According to r2SCAN+rVV10 and r2SCAN, ordered Ga0.5Al0.5Sb (I-42d, tetragonal) has a C11 of 88.3 GPa, a C12 of 40.9 GPa, a C13 of 41.6 GPa, a C33 of 87.2 GPa, a C44 of 42.6 GPa and a C66 of 42.2 GPa.

At the r2SCAN+rVV10 and r2SCAN level, ordered MgTe0.75S0.25 (Pmn2_1, orthorhombic) shows a C44 of 12.6 GPa, a C55 of 12.8 GPa and a C66 of 13.5 GPa.

At the r2SCAN+rVV10 and r2SCAN level, AgIn5Te4Se4 (P-42m, tetragonal) shows a C11 of 45.6 GPa, a C12 of 29.0 GPa, a C13 of 24.0 GPa, a C33 of 37.7 GPa, a C44 of 18.5 GPa and a C66 of 23.7 GPa.

According to r2SCAN+U and HSE06, Sr2FeScO5 (Cmc2_1, orthorhombic) has a C11 of 249 GPa, a C12 of 85.2 GPa, a C13 of 62.6 GPa, a C22 of 178 GPa, a C23 of 68.5 GPa and a C33 of 155 GPa.

At the r2SCAN+rVV10 and r2SCAN level, MgMoTeO6 (P2_12_12, orthorhombic) shows a C44 of 18.6 GPa, a C55 of 29.1 GPa and a C66 of 53.8 GPa.

At the DFT-r2SCAN level, hexagonal LaPO4 shows a C11 of 156 GPa, a C12 of 58.9 GPa, a C13 of 59.6 GPa, a C33 of 225 GPa and a C44 of 35.4 GPa.

According to r2SCAN+U and PBEsol+U, MnTiVSe4 (Cm, monoclinic) has a C46 of -2.7 GPa.

According to DFT-r2SCAN, ordered Ga0.75Al0.25N (Pm, monoclinic) has a C44 of 119 GPa, a C55 of 102 GPa, a C66 of 102 GPa, a C15 of 0.0 GPa, a C25 of 0.8 GPa and a C35 of -1.3 GPa.

At the r2SCAN+U and HSE06 level, MgV4O8 (Pm, monoclinic) shows a C11 of 246 GPa, a C12 of 103 GPa, a C13 of 121 GPa, a C22 of 290 GPa, a C23 of 83.6 GPa and a C33 of 210 GPa.

At the DFT-r2SCAN level, Ca2Al2SiO7 (P21) shows a C11 of 175 GPa, a C12 of 57.5 GPa, a C13 of 57.1 GPa, a C22 of 208 GPa, a C23 of 85.0 GPa and a C33 of 205 GPa.

According to r2SCAN+U+rVV10 and PBEsol+U, V3WSe8 (Cm, monoclinic) has a C44 of 46.7 GPa, a C55 of 13.6 GPa, a C66 of 13.9 GPa, a C15 of 0.7 GPa, a C25 of -6.6 GPa and a C35 of -11.9 GPa.

According to DFT-r2SCAN, CaZn2Ti2O7 (Imm2, orthorhombic) has a C44 of 54.9 GPa, a C55 of 43.5 GPa and a C66 of 69.0 GPa.

According to r2SCAN+rVV10 and r2SCAN, BaCaMgBi2 (Cmc21) has a C44 of 16.0 GPa, a C55 of 23.9 GPa and a C66 of 36.0 GPa.

At the r2SCAN+U and HSE06 level, MnTaMoO6 (P42nm) shows a C11 of 253 GPa, a C12 of 158 GPa, a C13 of 138 GPa, a C33 of 321 GPa, a C44 of 80.9 GPa and a C66 of 177 GPa.

At the DFT-r2SCAN level, Ag2ZnSiS4 (Pmn21) shows a C11 of 96.5 GPa, a C12 of 48.8 GPa, a C13 of 36.7 GPa, a C22 of 99.7 GPa, a C23 of 58.8 GPa and a C33 of 122 GPa.

At the DFT-r2SCAN level, Hg2CdZnS4 (I-42m, tetragonal) shows a C11 of 78.9 GPa, a C12 of 56.9 GPa, a C13 of 56.6 GPa, a C33 of 76.8 GPa, a C44 of 27.0 GPa and a C66 of 28.3 GPa.